Simulation summary

Within r²SCAN, for the best-conducting or the mean polarisation, Li3OsO4 (space group Cmmm) is found to have a lowest plasmon energy for the most conductive or the average polarisation of 1.06 eV.

ZnThN2 (space group R-3m) was studied in r²SCAN+rVV10, where its wavenumber of the softest optical phonon equals 105 cm⁻¹, its frequency of the highest optical mode at the Γ point (LO–TO splitting included) equals 818 cm⁻¹ and its total width Δω of the hyperbolic spectral ranges equals 349 cm⁻¹.

CaMnSn (space group P4/nmm) was studied in HSE06, where its calculated smallest direct band-gap energy Eg,dir equals 0.48 eV.

Within r2SCAN, PuCo3B2 (space group P6/mmm) (remark: the magnetic order is undecided) is found to have a max. atomic moment of 4.55 μB, a net magnetization of 0.00 T, a spin polarization ratio at the Fermi energy (absolute value) of 0.0 % and an energy by which FM order is favored over the best competing order of -2 meV per magnetic atom.

Within r²SCAN, of the electrons alone, at long wavelengths, BiPaO4 (space group Pnna) is found to have a refractive index n of 2.175 and a birefringence δ of 0.095.

Within r2SCAN, SnGeO3 (space group C2/m) is found to have an electron effective mass for density of states calculations of 0.88 m_0, a m*e along the lightest axis of 0.45 m_0, an electron effective mass in the heaviest direction of 1.63 m_0, a vertical energy gap from the conduction band edge to the next band up of 0.96 eV, a density of states effective mass of holes mdh of 0.91 m_0 and a hole effective mass in the lightest direction of 0.33 m_0.

PdTe5 (space group P2/m) was studied in r²SCAN, for the best-conducting or the mean polarisation, where its lowest plasmon energy for the most conductive or the average polarisation equals 17.35 eV.

Li6AsN (space group R-3m) was studied in the learned potential PET-MAD, where its ΔE_MLIP (lowest alternative structure found minus the crystal, each at its MLIP-relaxed geometry) equals -194 meV atom⁻¹.

Within r2SCAN, BaY2Si3O10 (space group P21/m) (remark: without LO-TO splitting) is found to have an ω_max(Γ) of 1064 cm⁻¹.

Within r²SCAN+rVV10, Cs2Pd3S4 (space group Fmmm) is found to have a calculated Kane energy parameter of the lowest vertical band-to-band transition of 0.25 eV.

W2Mo (space group P-3m1) was studied in PBEsol, fully quasi-harmonic, where its mean linear thermal expansion coefficient at 300 K (full QHA, PBEsol) equals 4.7 ppm/°C.

Fe2RuIr (space group I4/mmm) was studied in r2SCAN, where its average volume per atom equals 13 Å3/atom.

Within r2SCAN, Co2ZrIn (space group Fm-3m) is found to have an average volume per atom of 16 Å3/atom.

Within r2SCAN, SrPd4B (space group Pnma) is found to have a flat-surface solar absorptance of 41 %, a −ε1/ε2 at 633 nm of 0.34, an optical reflectivity at a wavelength of 633 nm of 57 %, a luminous transmittance in daylight (10 nm film) of 30 %, a 633 nm reflectivity contrast between light polarizations of 8 points and a plasma frequency anisotropy ωp,mid/ωp,max along the principal axes of 0.71.

Within r²SCAN+rVV10, thorium oxycarbonate (space group Pmm2) is found to have a ΔEf of -2.8 eV atom⁻¹.

Within r²SCAN+rVV10, Na2Ti2As2H (space group I4/mmm) is found to have a total magnetic moment per atom of 0.0 Bohr magnetons per atom.

Within r2SCAN, NiAs-type titanium arsenide is found to have an e-ph-limited resistivity at 300 K, minimised over current direction of 20.61 μΩ·cm.

Tl2NiMnO6 (space group R3) (start: HSE06) was studied in G0W0 from HSE06, where its Eg (G0W0/HSE06) equals 2.03 eV, its minimum spin-conserving direct band gap (HSE06+G0W0) equals 2.50 eV, its CBM exchange splitting (G0W0, HSE06 starting point) equals 0.06 eV and its valence band edge spin splitting (HSE06+G0W0) equals 0.16 eV.

Within a learned potential, on a structure that the potential relaxed and DFT didn't, Sr2RhH4 (space group I4/mmm) is found to have a V_MLIP (MLIP-relaxed geometry, not DFT-relaxed) of 15.04 Å3/atom, a MLIP formation energy (MLIP-relaxed structure, no DFT relaxation) of -0.484 eV atom⁻¹ and a machine-learned force field energy above the hull of competing phases (MLFF-optimised geometry, not optimised by DFT) of 92 meV atom⁻¹.

CsCuI4 (space group Cm) was studied in r²SCAN+rVV10, where its energy width ΔE of the transparent range above the lowest plasmon resonance equals 1.00 eV, its bandwidth of hyperbolic dispersion equals 3.14 eV, its chroma √(a*² + b*²) equals 2, its perceptual lightness L* equals 65, its CIELAB red–green component equals -1 and its CIELAB yellow-blue coordinate b* equals 2.

Within r2SCAN, TcIrB4 (space group Pmm2) is found to have an Allen–Dynes logarithmic average frequency of 25.8 meV, a London magnetic penetration depth of the defect-free crystal from r2SCAN of 68 nm, a r2SCAN superconducting coherence length in the clean limit of 69 nm, a superconducting gap variation over the Fermi surface (r2SCAN) of 60 % and a λep⟨(ħω)²⟩ with the r²SCAN functional of 1302 meV².

NaTl2InF6 (space group Fm-3m) was studied in HSE06 with spin-orbit coupling, where its HSE06 direct–fundamental gap difference including SOC equals 0.00 eV and its HSE06 energy gap without minus with spin-orbit interaction equals 0.18 eV.

Experimentally, BeBr2 (Ibam) has a density of 3.465 g/cm³ (orthorhombic, 298 K) and a cohesive energy of 208.2 kcal/mol (298 K). Within r²SCAN+rVV10, beryllium bromide (space group Ibam) is found to have a density of 3.57 g/cm^3, a ΔE vs. competing phases of -1137 meV atom⁻¹ and an E_coh per atom of 3.42 eV atom⁻¹.

YNbCo2Ge2Si2 (space group Immm) was studied in a learned potential, which relaxed it where DFT didn't, where its volume after relaxation with a machine-learning potential only equals 15.26 Å3/atom, its formation energy from geometry optimization with a machine learning interatomic potential alone equals -0.644 eV atom⁻¹ and its energy relative to competing phases after MLIP-only relaxation equals 31 meV atom⁻¹.